Simulation summary

crystal, space group, case, measured, functional, E_f [eV atom⁻¹]
NpWO₆, "P4, #75", -, -, r2SCAN+U, -2.60
Zn₂Be₃Si₅N₁₀, "Pc, #7", -, -, HSE06, -1.11
Nb2ZnN, P63/mmc, -, -, PBEsol, -0.67
Tl2AgICl2, Cmmm, -, -, r2SCAN, -0.86
Ga3AlN4, I-42m, -, -, r2SCAN, -0.89
Zr₂RuGe₂, "C2/m, #12", -, -, r2SCAN, -0.80
K₂Tl₂Al₃Si₃O₁₂Cl, "P23, #195", -, -, r2SCAN, -2.75
Sc₂Sb, "P4/nmm, #129", -, -, r2SCAN+rVV10, -0.92
YGe₃, "Cmcm, #63", -, -, r2SCAN+rVV10, -0.51
MgTi₃N₄, "Cmmm, #65", -, -, r2SCAN, -1.77
BaPdP₂O₇, "C2/m, #12", -, -, r2SCAN+rVV10, -2.37
Lu₄HfO₈, "Cmcm, #63", -, -, r2SCAN, -3.78
OsTc₃N₂, "P6₃/mmc, #194", -, -, r2SCAN, -0.12
CeThO₄, "R3̄m, #166", -, -, HSE06, -3.74
Sn₁₇Ge₂, "P1, #1", non-spin-polarized, -, r2SCAN, 0.14
MoOs₃B₄, "P6̄m2, #187", -, -, r2SCAN, -0.20
MnP-type PdSi, Pnma, -, formation enthalpy -57.8 kJ/mol, r2SCAN, -0.51
InB₃O₆, "R3̄, #148", -, -, r2SCAN, -2.34
BaZn₂P₂, "P3̄m1, #164", -, -, HSE06, -0.78
Mg2HgZnSb4, P21, -, -, r2SCAN, -0.19
LiVRuSi, "F4̄3m, #216", -, -, r2SCAN, -0.54
vanadium dioxide(M), -, -, "formation enthalpy -713.8 kJ/mol (monoclinic, 298 K)", r2SCAN, -2.62
ilmenite-type TiSnO₃, "R3̄, #148", -, -, r2SCANh, -2.56
thallium fluoride, "P4/nmm, #129", -, TlF (Pbcm): formation enthalpy -324.7 kJ/mol (298 K), r2SCAN+rVV10, -1.90